Calculated properties

[DFT-r2SCAN] H_i defect in amorphous In-Ga-Zn oxide, cation ratio In:Ga:Zn = 1:3:2, averaged across sites, E_F at the CBM, relative to half the H2 energy (remark: a learned potential made the glass; not checked against measurements; some of its traps are shallow in r2SCAN, and may ionise in a larger cell): formation energy (charge -1) = 0.69 eV
[PBE0-D3(BJ)] gas-phase reaction HfCl2(NMe2)2 → HfCl(NMe2)2 + Cl: Hf-Cl distance to the leaving ligand in the reactant = 2.362 Å, total Wiberg-Mayer bond order to the leaving ligand = 0.91, relaxed force constant of the bond that breaks = 212 N/m, Bader charge on the leaving ligand in the reactant = -0.69 e, electronic dissociation energy to unrelaxed fragments = 547 kJ/mol
[vdW-DF2] N2H4 at bare θ-TaN(0001) with Ta termination, molecular adsorbate, areal density 1.12 nm⁻² (remark: the same calculation in r2SCAN+rVV10 missed its lab check; the surface is metastable, as it has a lower form; at best metastable, as a reacted form is lower in r2SCAN+rVV10): adsorption energy (negative if bound) = -1.41 eV
[r2SCAN ΔSCF on r2SCAN+rVV10 geometries] β-Si3N4 (0001) facet functionalized with NH2 at 6.0/nm² and NH at 6.0/nm², surface N atom (bonded to 2 H and 2 Si; donating 2 H bonds to N; 1.4 Å below the adsorbate-free surface's top heavy atom) beside the adsorbed product of the step N-MoF5* + NH3 → N-MoF4(NH2)* + HF (earlier: MoF6 binds at N-H and loses F as HF), adsorbed at a surface density of 0.67 × 10¹⁴ per cm² (remark: its lab check passed, but had no case like this; the product may have lower forms): core-level N 1s binding energy (from the vacuum level of the adsorbate-free surface, calibrated to one measured line) = 403.17 eV, core-level N 1s binding-energy shift (relative to the substrate's own line) = 2.75 eV, initial-state part of the N 1s shift (relative to the substrate's own line) = 2.22 eV, final-state (screening) part of the N 1s shift (relative to the substrate's own line) = 0.53 eV
[DD-PBE0] O-site N dopant in a-In2O3, on a fourfold-coordinated O site with In neighbors at 2.10, 2.18, 2.21 and 2.22 Å in the defect-free host (remark: a learned potential made the glass; not checked against measurements, and a related check on crystals missed; one site in one model): transition level below conduction band (+1/-1) = 0.37 eV, transition level above valence band (+1/-1) = 2.17 eV
[HSE06 on r2SCAN+rVV10 geometries] antipolar orthorhombic (Pbca) ZrO2 doped with 6.25 cat.% Si, epitaxially strained to the (001) plane of the polar phase at -1% biaxial strain, in its own lowest-energy orientation, single Zr30Si2O64 SQS (remark: not checked against measurements): highest filled level relative to the polar Pca21 film's (aligned at the anions) = 0.03 eV, lowest empty level relative to the polar Pca21 film's (aligned at the anions) = -0.25 eV
[optB88-vdW//rev-vdW-DF2] surface dissociation step Al(CH3)2Cl2* + * → Al(CH3)2Cl* + Cl* on Al/Ni-terminated NiAl(110) (remark: this method puts whole depositions too far uphill): reaction energy (each species adsorbed separately) = 0.05 eV
[r2SCAN+rVV10] amorphous HfO2 with 7.5 oxygen atoms per nm² of its clean surface exchanged for chlorine at 2 Cl per O, in-plane supercell area: 1.20 nm2 (remark: a rebuilt layer, which a real surface needn't reach; one patch of a glass that a learned potential made; the slab may be too thin): mean Bader charge before the modification (lifted surface Hf bonded to 6 Cl of the added atoms) = 2.67 e, mean Bader charge after the modification (lifted surface Hf bonded to 6 Cl of the added atoms) = 2.46 e
[HSE06 on r2SCAN geometries] GaN (P63mc, #186), I_2 stacking fault on (0001), 3% compressive strain normal to the plane, including the work done against the constant normal stress, periodic repeat of 50 Å (remark: not checked against measurements): calculated band gap narrowing = 0.079 eV, valence band edge relative to the perfect crystal's = 0.020 eV, conduction band edge relative to the perfect crystal's = -0.059 eV, calculated band gap without the fault = 3.404 eV
[B2GP-PLYP-D3(BJ)//ωB97X-D3(BJ)] gas-phase dissociative electron attachment e⁻ + InH2(iPr) → InH(iPr) + H⁻ (remark: not checked against measurements): thermochemical threshold energy at 0 K = 2.34 eV
[RPBE//rev-vdW-DF2] reaction NH3* → NH2* + H* on Ru(0001) precovered with 1.9 chd per nm², 1.59 nm² cell, chd: 1,3-cyclohexadiene (remark: any barrier to entering the layer is left out): energy of the transition state relative to the gas-phase reactant = 0.97 eV
[DFT (LDA)] rutile TiO2 with 2 Ti replaced by Al and 1 oxygen vacancy in a supercell of 16 formula units, lowest arrangement found, (001) film at -1% biaxial strain, space group Fmm2, the ideal rutile cell's axes a ≤ b (remark: not checked against measurements; the rutile cell can't hold a distortion that may lower it): lattice constant a = 4.491 Å, lattice constant b = 4.491 Å, lattice constant c = 2.932 Å, volume per formula unit = 29.56 Å³, largest deviation of a cell angle from 90° = 1.1 degrees
[LAK on r2SCAN geometries] a-InGaZnO (In:Ga:Zn = 1:1:4), Zn atom (bonded to 4 O; 3.59 Å from the defect) at interstitial H (charge -1; as H on metal; nearest metals Zn at 1.7 Å, Zn at 1.8 Å, Zn at 2.4 Å, Zn at 2.6 Å and Zn at 2.6 Å) (remark: such values missed their lab check; a learned potential made the glass; usually not the lowest form at this charge): quadrupole coupling C_Q of ⁶⁷Zn = 17.1 MHz
[rev-vdW-DF2] CHOH* on Cl-precovered Mo(110), 5.3 Cl nm⁻², periodic surface cell of 1.12 square nanometres: shortest bond from adsorbate C to surface Mo = 2.18 Å, shortest bond from adsorbate H to surface Mo = 1.86 Å, C-H bond length within the adsorbate = 1.20 Å, C-O bond length within the adsorbate = 1.39 Å, O-H bond length within the adsorbate = 0.98 Å
[LAK on r2SCAN geometries] amorphous InGaZnO4 (cooled at 3 K/ps), hydroxyl's H at interstitial H (charge +1) (remark: such values missed their lab check, which had only other elements; a learned potential made the glass; some sites include a lasting rearrangement of the glass): size of the quadrupole coupling C_Q of ²H (mean over the 3 sites where its O is bonded to 1 In, 1 Ga and 1 Zn) = 0.235 MHz, size of the quadrupole coupling C_Q of ²H (mean over the 3 sites where its O is bonded to 1 In and 1 Zn) = 0.241 MHz, size of the quadrupole coupling C_Q of ²H (mean over the 4 sites where its O is bonded to 1 In and 2 Zn) = 0.218 MHz
[r2SCAN-D4//ωB97X-D3(BJ)] the gas-phase dissociative ionization e⁻ + Ta(NEtMe) → Ta + NEtMe⁺ (rearranged) + 2 e⁻ (remark: not checked against measurements; an atom's spin-orbit lowering may be too small): thermochemical threshold energy at 0 K = 9.03 eV
[CCSD(T)//ωB97X-D3(BJ)] reaction SiF(SH)(g) → SiF(g) + SH(g) (remark: not checked against measurements): bond dissociation energy at 0 K = 3.72 eV
[DFT-PBEsol] Au5K (P6/mmm, #191), r²SCAN geometry: mean Fermi velocity = 10.3 ×10⁵ m/s
[B2GP-PLYP-D3(BJ)//ωB97X-D3(BJ)] gaseous W(PH3), name: (phosphine)tungsten (remark: not checked against measurements): anion vertical detachment energy (the anion is rearranged) = 1.35 eV
[ωB97X-D3(BJ)] gas-phase ligand exchange Ir(C2H4)2Cp + AlH3 → IrH(C2H4)2 + AlH2Cp: transition-state entropy at 298 K and 1 bar (relative to the separated reactants, singlet path, step 1 of 2) = -159.2 J/(mol K), zero-point contribution to the transition-state enthalpy (relative to the separated reactants, singlet path, step 1 of 2) = 6.0 kJ/mol
[r2SCAN-D4/SMD//B3LYP-D4] aqueous SiH(SiH3)2-H + HF2⁻ reaction (Si-H cleavage, Si cluster model), no further explicit waters, etchant at 1 mol/L, associative path (remark: this method missed its lab check; with so few waters the separated reactants lie too high, so the etchant seems too reactive): Gibbs energy barrier at 25 °C (largest rise from the reactants or any minimum reached first) = 78.9 kJ/mol, log10 of the Eyring rate per bond in s⁻¹ (25 °C, 1 mol/L of etchant) = -1.0
[DFT-PBEsol] AlN (wurtzite), Mg content 16.7% and Ta content 8.33% of cation sites, (0001) monodomain film, in-plane biaxial strain +2%, a single quasi-random Al36Mg8Ta4N48 configuration (remark: not checked against measurements): elastic constant C11 = 291 GPa, elastic constant C12 = 110 GPa, elastic constant C13 = 109 GPa, elastic constant C33 = 201 GPa, elastic constant C44 = 104 GPa
[DFT-r2SCAN] CoSi2 (Fm-3m), Ag on Co's site: relaxation volume (192-site supercell) = 12.1 Å³, distance from the defect atom to the nearest Si atom = 2.50 Å, Bader charge of the Ag defect atom = -0.96 e
[DD-PBE0 on HSE06 geometries] α-quartz SiO2 (P3221, #154), N substitutional on O complexed with the Cu interstitial, charge +1, spin 1/2, about C1 symmetry, nucleus: N with 2 Si at 1.68 Å and 1 Cu at 1.82 Å, part of the defect, 1.82 Å from the atom with the most spin: isotropic ¹⁴N hyperfine coupling a = 5.94 MHz, axial ¹⁴N hyperfine coupling b (A∥ = a + 2b) = 6.10 MHz, quadrupole coupling eQVzz/h of ¹⁴N = -1.70 MHz, net spin on the atom (in its Voronoi cell) = 0.108 electrons